Simulation summary

formula & system & theory & principal ¹⁷O hyperfine value (smallest in size) [MHz] & principal ¹⁷O hyperfine value (middle in size) [MHz] & principal ¹⁷O hyperfine value (largest in size) [MHz] & core-polarization part of the isotropic ¹⁷O hyperfine coupling [MHz] \\
\hline
alpha-quartz silicon dioxide & $\mathrm{As_{Si}}$-$\mathrm{F_{i}}$ pair, charge +1, spin 1/2, about C1 symmetry, nucleus: O with 2 Si at 1.59 to 1.61 Å, 4.11 Å from the atom with the most spin & HSE06 & -4.58 & -4.87 & -11.4 & 1.54 \\